DFT results

| formula | system | method | remark | result |
|---|---|---|---|---|
| a-GeSe2 | reaction Se-Se + HF → Se-F + H-Se of one molecule with one Se-Se bond, at one 2.31 Å bond picked as typical, with the attacked Se bonded to 1 Se and 1 Ge, and the leaving Se to 1 Se and 1 Ge at an angle of 100° to the bond | r2SCAN+rVV10 | this method missed its lab check on reaction energies; a learned potential made the glass; the attacked bond doesn't fully break | overall reaction energy from the free gas molecule and guest-free glass to the product (negative if downhill) 1.71 eV |
| amorphous Al2O3 with 7.2 OH per nm² | SiH3Cl adsorbed, 1.11 nm² cell | r2SCAN+rVV10 | includes a surface proton's move; one patch of a glass that a learned potential made; the slab has a lower form | shortest Si–O distance between the molecule and the surface (Si in the molecule, O in the surface) 1.92 Å; shortest Cl–H distance between the molecule and the surface (Cl in the molecule, H in the surface) 2.14 Å; maximum relative elongation of the molecule's Si–Cl bonds on adsorption 14 %; net Bader charge on the adsorbed molecule 0.02 e |
| a free-standing (010) film of 6 cation layers cut from monoclinic (P21/c) HfO2 | at -1.5% biaxial strain, bare | one-shot HSE06 on r2SCAN+rVV10 orbitals and geometries | this method missed its lab check; the k-mesh can miss a band edge | ionisation energy I from bulk Ev (mean of top and bottom faces) 9.18 eV |
| wurtzite AlN with Zn on 12.5% of the cation sites and Mo on 4.17% of the cation sites | stress-free, one quasi-random Al40Zn6Mo2N48 cell | r2SCAN+rVV10 | the same calculation in HSE06 missed its lab check | computed E_gap (counting any defect levels) 0.6 eV |
| the gas-phase reaction SiCl3(CH2CH2CH3) + Si(NH2)4 → Si(NH2)3(NHSiCl2(CH2CH2CH3)) + HCl | second reactant: a molecular model of an amino group; surface modeled: silicon nitride | PBE0-D3(BJ)//ωB97X-D3(BJ) | not checked against measurements | enthalpy of the singlet transition state for step 2 of 2 relative to the separated reactants at 298 K -18.1 kJ mol⁻¹ |
| tetragonal BaTiO3(001) film (space group P4mm) between two short-circuited VO2-terminated SrVO3(001) electrodes | monodomain ferroelectric of 17 cation planes with BaO terminations, cubic-perovskite-type SrVO3 epitaxially strained to it, atomically sharp interfaces | r2SCAN+rVV10 | not checked against measurements; carriers spilled into the film in r2SCAN+rVV10, so barriers and fields reflect a pinned band edge, not the interface | out-of-plane polarisation at the film centre normalised to the bulk value 79 % |
| anatase TiO2 with 3 Zr for Ti in 8 formula units | one quasi-random cell, stress-free, space group P2, the ideal anatase cell's axes a ≤ b, single domain at 0 K and fixed strain | DFT-PBEsol | the same calculation in r2SCAN+rVV10 missed its lab check; seems to include a switch that may be irreversible; the cell is polar, so this may be a frozen ferroelectric's response | εr along b between E = −1 and +1 MV/cm 81.8; induced polarization along b at 1 MV/cm (stiffer sense) 4.71 μC cm⁻²; ESD at 1 MV/cm along b (stiffer bias polarity) 1.96 J/cm³; induced polarization ΔP at E = 1 MV/cm in the more polarizable sense of b 9.59 μC cm⁻²; energy stored per unit volume in a 1 MV/cm field along the softer of the ±b directions 2.65 J/cm³ |
| bare amorphous InGaZnO4 | Si atom (bonded to 3 H and N; Si-N 1.74 Å) of intact adsorbed trisilylamine, coverage 0.86 per nm² | r2SCAN on r2SCAN+rVV10 geometries | one small patch, and a learned potential made the glass; at best metastable, as a reacted form is lower | ground-state q_Bader(Si) 2.70 e; final-state partial charge on Si from Bader analysis, including the charge of the core hole 1.99 e; gain in QTAIM electron population of the adsorbate due to the core hole (exaggerates the charge transfer) 0.22 |